At the r²SCAN level, an O atom (bonded to 4 In; to 3 In without the defect; 3.90 Å from the defect) at an O vacancy (charge +2; the missing O was bonded to 3 In and 1 Zn; nearest metals Zn at 1.3 Å, In at 2.3 Å, In at 2.4 Å, In at 2.9 Å and Zn at 3.2 Å) in amorphous indium zinc oxide with an atomic In:Zn ratio of 5:1 (remark: not checked against measurements; a learned potential made the glass; includes a lasting rearrangement of the glass; without the cell's charged background, about 0.2 eV higher per unit of positive charge; with the core hole its sign may differ) shows an initial-state ΔBE(O 1s) vs. the O mean in the defect-free film of 0.26 eV and a change in the atom's initial-state O 1s binding energy on introducing the defect of 0.13 eV.

At the rev-vdW-DF2//r2SCAN+rVV10 level, the reaction Ti(tfac)3* + Htfac(g) → Ti(tfac)4* + H* (on O) (tfac = trifluoroacetylacetonate) at a top Ti atom (originally bonded to 5 O) on clean (101) surface of anatase TiO2 (1.55 nm² supercell) (remark: not checked against measurements; a state may be metastable; crowded by its periodic images) shows an energy of reaction for ligand uptake of -0.80 eV.

According to HSE, near-interfacial O_i defect in an a-HfO2/a-In3GaZn2O8 stack (layer: amorphous HfO2, distance from interface 1: 5.1 Å, bonded atoms: 3 Hf + 1 O (charge +2), 3 Hf (charge -2)) (remark: one site in one model; a metastable level; the defect moves or rebonds away from this site; this method missed its lab check; includes rebonding) has a ΔQ between the relaxed geometries of charge states 0 and -1 of 8.2 amu^½ Å.

At the LAK on r2SCAN geometries level, an O atom (bonded to 1 Ga and 2 Zn; 2.39 Å from the defect) at interstitial H (charge -1; as H on metal; nearest metals Ga at 1.7 Å, Ga at 1.8 Å, Zn at 2.7 Å, Zn at 3.0 Å and Ga at 3.1 Å) in amorphous Ga-Zn oxide (Ga:Zn = 2:1) (remark: such values missed their lab check; a learned potential made the glass; usually not the lowest form at this charge) shows a ¹⁷O quadrupole coupling C_Q (eQV_zz/h) of 3.98 MHz.

At the r²SCAN level, hydrogen in an interstitial position (H_i) in MgO (spin state with total moment 0 μB for defect charge +1 and 1 μB for defect charge 0) (remark: one charge is never the lowest (negative U); such energies were too low in their lab check) shows a vertical photoionisation energy for electron release from charge state 0 of 4.70 eV and a vertical photoluminescence energy for hole capture at charge 0 of 0.99 eV.

According to B3LYP-D4/C-PCM, Si-O scission of Si(C6H5)(OH)2-OSiH3 by H2O in pure water, modelling a low-k film or a silane-derived monolayer (in neat water with 3 additional explicit waters, associative route) (remark: this method missed its lab check) has a free energy rise between the two structures that determine the ωB97M-V barrier (25 °C) of 95.4 kJ mol⁻¹.

At the r2SCAN+rVV10 level, the band of the umbrella of CH3 bonded to N (2 modes per cell) at the reacting site before the step O-H* + (O)2Hf(NEtMe)2* → (O)3Hf(NEtMe)* + HNEtMe (earlier: Hf(NEtMe)4 binds at O-H and loses NEtMe as HNEtMe, then the grafted group loses NEtMe as HNEtMe to another O-H) on amorphous SiO2 surface carrying 4.1 × 10¹⁴ OH/cm² (1.5 nm² surface cell) (remark: such values missed their lab check in r2SCAN+rVV10; one small patch, and a learned potential made the glass) shows a lowest harmonic normal-mode frequency within the band of 1437 cm⁻¹ and a highest harmonic frequency in the band of 1442 cm⁻¹.

At the r²SCAN level, an O atom (bonded to 4 Zn; 2.77 Å from the defect) at interstitial H (charge -1; as a hydroxyl; nearest metals Zn at 2.2 Å, Zn at 2.4 Å, Zn at 2.4 Å, Zn at 2.4 Å and Zn at 2.8 Å) in amorphous gallium zinc oxide with an atomic Ga:Zn ratio of 1:5 (remark: such values missed their lab check; a learned potential made the glass; it may ionize in a larger cell; metals trap two of the electrons, and in HSE06 such forms are almost never as stable as charge +1; includes a lasting rearrangement of the glass; the sign means little, as η is near 1) shows a ¹⁷O quadrupole coupling C_Q (eQV_zz/h) of 1.49 MHz and a η (EFG) of 0.92.

According to HSE06 ΔSCF on r2SCAN geometries, an O atom (neighbours Ga at 1.85 Å (which has 4 O), Zn at 1.90 Å (4 O), Zn at 1.91 Å (4 O)) in amorphous In-Ga-Zn-O (In:Ga:Zn = 1:3:2) (melt-quench model no. 6, without defects) (remark: not checked against measurements; a learned potential made the glass) has a ΔBE(O 1s) relative to the O mean in the defect-free film of 0.26 eV.

According to HSE06-D3(BJ)//r2SCAN+rVV10, the etch reaction FeCl2(s) + en(g) → FeCl2(en)(g) (en = ethylenediamine) of FeCl2 in its bulk form (space group C2/m) (remark: only r2SCAN+rVV10 has a lab check's verdict) has an energy of the overall reaction per atom removed of 0.19 eV.

At the HSE level, a cobalt substitutional on boron (CoB) in c-BN (uncharged, 2 unpaired e⁻) (remark: rough, as its electronic state depends on the k-points; the force constants are rough) shows a Co–N bond-stretching stiffness for each of the 4 N atoms closest to Co of 22.2 eV/Å².

At the HSE06 on r2SCAN geometries level, an In atom (bonded to 5 O; to 6 O without the defect; 2.49 Å from the defect) at an O vacancy (charge +2; the missing O was bonded to 2 In and 1 Ga; nearest metals Ga at 2.0 Å, In at 2.1 Å, In at 2.5 Å, In at 3.0 Å and In at 3.2 Å) in amorphous In-Ga oxide (In:Ga = 1:2) (remark: such values missed their lab check, which had only other elements; a learned potential made the glass) shows a QCC C_Q for In-115 of 366 MHz.

According to ωB97M-V/SMD//B3LYP-D4, aqueous hydrolysis, with H3PO4 assisting, of the Si-O bond joining Si(CH3)3 and OSi(OH)3 in a silylated-oxide or low-k-film cluster model (3 extra explicit H2O, [etchant] = 1 M, direct route, no adduct) (remark: this method missed its lab check) has an electronic complexation energy (reactant complex minus separated reactants) of -42.5 kJ mol⁻¹.

According to BEEF-vdW on rev-vdW-DF2 geometries, an ordered monolayer of the carboxylic acid C11H5F17O2 (R-COOH → RCOO* + ½ H2, R = 1H,1H,2H,2H-perfluorodecyl) on bare ZrN(100) (remark: this kind of calculation missed its lab check) has an optimal packing density among 2.73, 3.18 and 3.82 (lowest energy per molecule) of 3.18 molecules/nm².

At the r2SCAN+rVV10 with HSE06 band edges level, Ag on Sb's site in orthorhombic Sb2Se3 (space group Pnma) (on the 4c site with 6 Se neighbours at a mean 2.95 Å) (remark: a lower state may be missing; a charge may not be stable) shows a zero-phonon line for electron capture in charge state -1 of 0.94 eV, a Franck-Condon shift dFC for capture of an electron by a center of charge -1 of 0.21 eV, an average phonon energy for electron capture in charge state -1 of 16 meV, a lower bound on the electron–phonon coupling strength (Huang–Rhys S) for electron capture at defect charge -1 of 12.9, a classical CC-diagram barrier to nonradiative electron trapping by a defect of charge -1 of 0.65 eV and a luminescence band width at 300 K for capture of an electron by the defect with charge -1 of 0.25 eV.

At the r2SCAN+rVV10 level, a C atom (in C6H18N3Zr; bonded to 3 H and N; one of 6 alike) of the adsorbed product of the step Zr(NMe2)4 → Zr(NMe2)3* + NMe2* on pristine TiN(100) (areal coverage of 0.86 per square nanometer) (remark: the program warned about the relaxation's electronic state; the product may have lower forms) shows a smallest bonded C–H distance of 1.09 Å, a largest bond length d(C–H) of 1.10 Å, a C-N bond distance of 1.46 Å and a height relative to the topmost heavy atom of the surface before adsorption of 2.8 Å.

At the r2SCAN+rVV10 level, the band of the bend of OH bonded to two Zr (the 2nd highest in wavenumber of 3 such; 3 modes per cell) at the reacting site before the step O-H* + MoO2Cl2 → O-MoO2Cl* + HCl on hydroxylated (001)-oriented monoclinic ZrO2 surface with 7.5 × 10¹⁴ bridging OH/cm² (1.1 nm² surface cell) (remark: such values missed their lab check in r2SCAN+rVV10) shows a lowest harmonic normal-mode frequency within the band of 693 cm⁻¹ and a highest harmonic frequency in the band of 705 cm⁻¹.

At the ωB97M-V/SMD//B3LYP-D4 level, acid-assisted Si–F hydrolysis of Si(OH)3-F in water (acid: H3O⁺) (plus 6 explicit H2O, etchant conc. 1 M, proceeding associatively) (remark: this method missed its lab check; in ωB97M-V/SMD it lies below a neighboring minimum, so is no barrier from that side; probably too high, as the hydronium must stay beside the bond) shows a ΔG of TS2 vs. separated reactants (H transfer, 25 °C) of 51.4 kJ mol⁻¹.

According to HSE, an iodine substitutional on phosphorus (IP) in Ga3AlP4 (space group P-43m, No. 215) (ordered structure, atoms exchanged with the bulk elements) (remark: not checked against measurements) has an energy of defect formation with the Fermi level at the gap centre of 2.31 eV, a q minimizing the formation energy E_f(q) at EF = Eg/2 above the VBM of 2 e, a defect formation energy at the valence band maximum (q = +2) of 0.02 eV, a defect formation energy at the valence band maximum (q = +1) of 1.77 eV and a defect formation energy at the valence band maximum (q = 0) of 3.60 eV.

According to G0W0@ωB97X-D3(BJ)//ωB97X-D3(BJ), gaseous HfH(iPr)3 (name: hydridotriisopropylhafnium) (remark: not checked against measurements) has a binding energy of occupied level 7 counted down from the HOMO, degenerate levels counted once of 13.6 eV, a binding energy of occupied level 8 counted down from the HOMO, degenerate levels counted once of 13.9 eV, a binding energy of occupied level 9 counted down from the HOMO, degenerate levels counted once of 14.2 eV, a binding energy of occupied level 10 counted down from the HOMO, degenerate levels counted once of 14.7 eV, a binding energy of occupied level 11 counted down from the HOMO, degenerate levels counted once of 15.2 eV and a binding energy of occupied level 12 counted down from the HOMO, degenerate levels counted once of 15.5 eV.

According to r²SCAN, an O atom (bonded to 3 In and 1 Ga; 2.91 Å from the defect) at interstitial H (charge -1; as a hydroxyl; nearest metals Ga at 2.4 Å, In at 2.6 Å, Ga at 2.8 Å, In at 3.0 Å and In at 3.1 Å) in amorphous In-Ga oxide (In:Ga = 2:1) (remark: not checked against measurements; a learned potential made the glass; metals trap two of the electrons, and in HSE06 such forms are almost never as stable as charge +1; without the cell's charged background, about 0.2 eV higher per unit of positive charge; with the core hole its sign may differ) has an initial-state ΔBE(O 1s) vs. the O mean in the defect-free film of -0.10 eV and a change in the atom's initial-state O 1s binding energy on introducing the defect of -0.42 eV.

At the GGA-PBEsol level, TaAl3 (space group I4/mmm, No. 139) (D022, uniaxial [100] tension under a fixed hydrostatic pressure of 4 GPa, all other stress components relaxed, stress and strain taken as increments from the hydrostatic state) shows a true stress σ at a tensile strain of 1% of 2.29 GPa, a true stress σ at a tensile strain of 2.5% of 5.63 GPa, a true stress σ at a tensile strain of 5% of 11.0 GPa, a true stress σ at a tensile strain of 7.5% of 15.7 GPa, a true stress σ at a tensile strain of 10% of 19.5 GPa and a true stress σ at a tensile strain of 12.5% of 22.1 GPa.

At the r2SCAN+rVV10//rev-vdW-DF2 level, the reaction Ta(CH3)3Cl2* → Ta(CH3)2Cl2* + CH3* on Si-terminated TaSi2(10-12) precovered with 6.5 I per nm² (1.53 nm² cell) (remark: the same calculation in rev-vdW-DF2 missed its lab check on clean surfaces' barriers; the surface itself rearranges; an adsorbed state may be short-lived; the layer rearranges into a higher form than its reference, and a lower one may exist; the search may have missed a lower arrangement of the layer; only an estimate, as no saddle converged) shows an activation barrier relative to the adsorbed reactant of 1.80 eV.

At the r2SCAN+rVV10 level, the band of the Hf-Cl stretch of Cl bonded to Hf and W (one mode per cell) at the reacting site after the step HfCl4 → HfCl3* + Cl* on bare W(110) (1.1 nm² cell) (remark: such values missed their lab check in r2SCAN+rVV10; the product may have lower forms) shows a harm. freq. of 304 cm⁻¹.

According to ωB97X-D3(BJ), the RuOF4 + HI → RuOF3I + HF TS (protolysis, gas phase) (along the singlet reaction coordinate) has a modulus of the imaginary frequency ω‡ of 750 cm⁻¹ and a q_Hirshfeld (first reactant fragment) of -0.25 e.

At the LAK on r2SCAN geometries level, a Ga atom (neighbours O at 1.81, 1.84, 1.88 and 1.98 Å; nearest metal Zn at 2.82 Å; 2.61 Å from the defect) at interstitial H (charge +1; as a hydroxyl; nearest metals Ga at 2.5 Å, Ga at 2.6 Å, Ga at 2.6 Å, Ga at 3.1 Å and Ga at 3.2 Å) in amorphous In-Ga-Zn-O (In:Ga:Zn = 1:4:1) (remark: such values missed their lab check; a learned potential made the glass; the sign means little, as η is near 1) shows a ⁷¹Ga C_Q of -25.5 MHz and a η (EFG) of 0.94.

At the rev-vdW-DF2 level, the reaction CH3C(O)2CHC(CH3)O* + O* → CH3C(O)2CHC(CH2)O* + OH* on Rh(100) (remark: not checked against measurements) shows a surface reaction energy ΔE, each adsorbate in its own cell of -0.58 eV.

At the r²SCAN level, one H atom captured by the B monovacancy in NbB2 (space group P6/mmm, No. 191) (nearest neighbors of H: 1 B) (remark: the real crystal is probably full of vacancies, unlike this ideal one) shows a Bader charge on H of -0.53 e and a V_Bader(H) of 3.9 Å3.

At the r2SCAN-D4/SMD//B3LYP-D4 level, the Si-H bond of SiF3-H broken by aqueous OH⁻ in the presence of N(CH3)4⁺ (with 3 extra water molecules treated explicitly, 1 mol L⁻¹ preassembled etchant, via an associative pathway) (remark: this method missed its lab check; in ωB97M-V/SMD it lies below a neighboring minimum, so is no barrier from that side) shows a ΔG of TS2 vs. separated reactants (Si–O formation, 25 °C) of -46.5 kJ mol⁻¹.

At the HSE level, a carbon substitutional on oxygen paired with a lanthanum substitutional on hafnium (CO–LaHf) in monoclinic HfO2 (charge -2, spin 1/2, on the O site with 4 Hf at a mean 2.20 Å, about C1 symmetry, nucleus: Hf with 6 O at 2.05 to 2.34 Å and 1 C at 2.15 Å, 2.15 Å from the atom with the most spin) (remark: the isotropic part lacks core polarization) shows a ¹⁷⁷Hf HFC principal value Aii (lowest in magnitude) of -12.9 MHz, a hafnium-177 hyperfine interaction tensor eigenvalue with the middle absolute value of -18.0 MHz and a ¹⁷⁷Hf principal hyperfine coupling constant (largest in magnitude) of -19.4 MHz.

At the r²SCAN level, a Ga atom (bonded to 3 O and 1 H; to 4 O without the defect; 1.79 Å from the defect) at an O vacancy holding two H (charge +2; as one H on metal and a hydroxyl; the missing O was bonded to 1 In and 2 Ga; nearest metals Ga at 1.8 Å, Ga at 1.9 Å, In at 2.5 Å, Ga at 3.2 Å and Ga at 3.6 Å) in amorphous In-Ga oxide (In:Ga = 1:5) (remark: not checked against measurements; a learned potential made the glass; without the cell's charged background, about 0.2 eV higher per unit of positive charge; with the core hole its sign may differ) shows an initial-state ΔBE(Ga 1s) vs. the Ga mean in the defect-free film of 0.54 eV and a change in the atom's initial-state Ga 1s binding energy on introducing the defect of 1.03 eV.

At the r2SCAN+rVV10 level, the band of the Ge-H stretch of GeH3 bonded to Ge (mixed with the Si-H stretch of SiH bonded to three Si; 2 modes per cell) at the reacting site after the step Ge2H6(g) → GeH3* + GeH3* (at two bonded surface atoms (bare Ge and bare Ge)) on otherwise H-terminated Si(110) (1.3 nm² surface cell) (remark: the product may have lower forms) shows a mean length of the bonds involved in the stretch of 1.524 Å, a bond-projected interatomic force constant in Cartesian coordinates of 16.1 eV/Å² and a contribution of the assigned motion to the band of 75 %.